Simulation summary

PET-MAD-S 1.6 (machine-learned potential) run on monoclinic CdZn3Mg4Se8 (C2, No. 5) finished: heat of formation = -1.15 eV/atom
DFT-PBEsol run on Y4SiPTeSe (Imma), C2/m order with 50% unlike pairs finished: heat of formation = -1.50 eV/atom
DFT-PBEsol run on tetragonal Zr2Al2TeSe (P4mm, No. 99) finished: heat of formation = -0.35 eV/atom
DFT-PBEsol run on monoclinic Zn2Mg2BeSeTe4 (Cm, No. 8) finished: heat of formation = -0.57 eV/atom
revTPSS run on trigonal AlInPAs (P3m1, No. 156) finished: heat of formation = -0.30 eV/atom
DFT-PBEsol run on orthorhombic NiIrMnTa (Pmmm, No. 47) finished: heat of formation = -0.38 eV/atom
rev-vdW-DF2 run on trigonal ordered TiS1.2Te0.8 (P3m1, No. 156) finished: heat of formation = -1.18 eV/atom
rev-vdW-DF2 run on monoclinic ordered InSe0.5S0.5 (P21/m, No. 11) finished: heat of formation = -0.53 eV/atom
RPA@r2SCAN run on tetragonal AgCu3 (I4/mmm, No. 139) finished: heat of formation = 0.06 eV/atom
hybrid DFT (HSE06) run on rhombohedral Ba2KO6Cl (R-3m, No. 166) finished: heat of formation = -1.23 eV/atom
rev-vdW-DF2 run on cubic carbon dioxide (CO2) (Fm-3m, No. 225) finished: heat of formation = 2.06 eV/atom
PET-OMAD-S (machine-learned potential) run on tetragonal In5Zr4Zn (P4/mmm, No. 123) finished: heat of formation = -0.26 eV/atom
PET-OMat-S (machine-learned potential) run on tetragonal W4Nb (I4/m, No. 87) finished: heat of formation = -0.04 eV/atom
DFT (r2SCAN) run on Ti4AlSiC2 (P-6m2) finished: heat of formation = -0.86 eV/atom
LAK run on monoclinic CoAsS3 (C2/m, No. 12) (remark: doubtful: it includes the strain energy of another functional's geometry) finished: heat of formation = -0.16 eV/atom
SevenNet-l3i5 (machine-learned potential) run on trigonal ZnCuTe2 (P3m1, No. 156) finished: heat of formation = -0.22 eV/atom
BLYP run on monoclinic Pb4CdZn2STe6 (Cm, No. 8) (remark: doubtful: it includes the strain energy of another functional's geometry) finished: heat of formation = -0.36 eV/atom
HSE06+D3(BJ) run on rhombohedral Cu2TeBr6 (R-3, No. 148) finished: heat of formation = -0.55 eV/atom
hybrid DFT (HSE06) run on hexagonal AgCuGa2O4 (P-6m2, No. 187) finished: heat of formation = -1.39 eV/atom
LAK run on tetragonal ZrCo2Si2 (I4/mmm, No. 139) (remark: doubtful: it includes the strain energy of another functional's geometry) finished: heat of formation = -0.59 eV/atom
OFR2 run on orthorhombic Cu2PtCo3 (Amm2, No. 38) (remark: doubtful: it includes the strain energy of another functional's geometry) finished: heat of formation = 0.04 eV/atom
DFT (r2SCAN) run on rhombohedral Sc4C3P (R-3m, No. 166) finished: heat of formation = -0.65 eV/atom
DFT (LDA) run on tetragonal GaPd2Fe (P4/mmm, No. 123) finished: heat of formation = -0.27 eV/atom
DFT (r2SCAN) run on tetragonal Pt6NiRu (I4/mmm, No. 139) finished: heat of formation = 0.00 eV/atom